According to rev-vdW-DF2, monoclinic MnPtSe₄ (P2/m, no. 10) has an atomic volume of 21 Å³ per atom.
According to r²SCAN, a substitutional vanadium impurity at the tantalum site in L21 TaCo₂Al (1-in-8 replacement) has a near-Fermi-level density of states (DOS, window half-width ≈ 0.4 eV) of 0.229 states/eV per atom, a spin polarization near the Fermi level of 96.81 %, a total spin moment per cell of 16 μ_B and a maximum spin magnetic moment on a single atom of 1.173 μ_B.
According to HSE06, the point defect Hg_Zn (site 2 of 2) in orthorhombic CdZn₂Te₃ (C222₁, no. 20) (1-in-8 replacement) has a substitution energy of 0.7 eV.
At the PBEsol level, tetragonal NaAgZnSnS₄ (I4̄, no. 82) shows a shear sound speed (polycrystalline) of 1.933 km s⁻¹ and a θ_D from the mean sound velocity of 227.4 K.